{"compound": "WVGe2Si2", "space_group": "P4mm", "method": "WC", "remark": "doubtful: it includes the strain energy of another functional's geometry", "ΔEf [eV/atom]": -0.3}
{"compound": "AuLiAg6Pt4", "space_group": "I4/mmm", "method": "AM05", "remark": "doubtful: it includes the strain energy of another functional's geometry", "ΔEf [eV/atom]": 0.0}
{"compound": "Ta2SiP3", "space_group": "P-4m2", "method": "r2SCAN", "ΔEf [eV/atom]": -0.6}
{"compound": "Cu3Zn5", "space_group": "P4/mmm", "method": "HSE06", "remark": "doubtful: it includes the strain energy of another functional's geometry", "ΔEf [eV/atom]": -0.1}
{"compound": "Sr3Sc2Li2O5Se2", "space_group": "I4/mmm", "method": "MACE-MPA-0 (machine-learned potential)", "ΔEf [eV/atom]": -2.7}
{"compound": "Ga7P2As3Sb2", "space_group": "R3m", "method": "PET-MAD-S 1.6 (machine-learned potential)", "ΔEf [eV/atom]": -0.4}
{"compound": "NiCuLaGe2", "space_group": "I-4m2", "method": "r2SCAN+rVV10", "ΔEf [eV/atom]": -0.7}
{"compound": "FeAl2", "space_group": "Fmmm", "method": "HSE06", "ΔEf [eV/atom]": -0.1, "measured": "FeAl2 (P-1): formation enthalpy = -81.46 kJ/mol, or -0.2814 eV/atom (298 K)"}
{"compound": "In2GaAlAs4", "space_group": "P-4m2", "method": "PBEsol", "ΔEf [eV/atom]": -0.3}
{"compound": "PbKCsF6", "space_group": "P312", "method": "r2SCAN+rVV10", "ΔEf [eV/atom]": -2.6}
{"compound": "Li2ZrO3 (lithium zirconium oxide)", "space_group": "Cmmm", "method": "r2SCAN", "ΔEf [eV/atom]": -3.0, "measured": "Li2ZrO3 (C2/c): formation enthalpy = -1760.2 kJ/mol (298.15 K)"}
{"compound": "Zn2Pb3SeTe4", "space_group": "R3m", "method": "r2SCAN", "ΔEf [eV/atom]": -0.4}
{"compound": "Bi2Sn2Mg", "space_group": "Cmc21", "method": "LDA", "remark": "doubtful: it includes the strain energy of another functional's geometry", "ΔEf [eV/atom]": 0.0}
{"compound": "Ni4W", "space_group": "I4/m", "method": "MACE-MPA-0 (machine-learned potential)", "ΔEf [eV/atom]": -0.1}
{"compound": "Hg7SeTe6", "space_group": "R3m", "method": "mBEEF", "remark": "doubtful: it includes the strain energy of another functional's geometry", "ΔEf [eV/atom]": -0.2}
{"compound": "Ga2B2NAs3", "space_group": "Cm", "method": "PBEsol", "ΔEf [eV/atom]": 0.1}
{"compound": "CuPd2Zn", "space_group": "Fm-3m", "method": "HSE06", "ΔEf [eV/atom]": -0.5}
{"compound": "TiCdAg2S2Te2", "space_group": "Fmm2", "method": "HSE06", "ΔEf [eV/atom]": -0.6}
{"compound": "V2InYO8", "space_group": "I-4", "method": "r2SCAN+D3(BJ)-ATM", "ΔEf [eV/atom]": -2.8}
{"compound": "Cu4IrTi", "space_group": "F-43m", "method": "r2SCAN", "ΔEf [eV/atom]": -0.2}
{"compound": "AlCuNb", "space_group": "P4/nmm", "method": "MACE-MPA-0 (machine-learned potential)", "ΔEf [eV/atom]": -0.1}
{"compound": "Cs2Na2SeTe", "space_group": "P4mm", "method": "PET-OMAD-S (machine-learned potential)", "ΔEf [eV/atom]": -1.1}
{"compound": "In2ZnBaGe", "space_group": "Imm2", "method": "HSE06", "ΔEf [eV/atom]": -0.4}
{"compound": "ReBa2AgO6", "space_group": "Fm-3m", "method": "PBEsol", "ΔEf [eV/atom]": -2.0}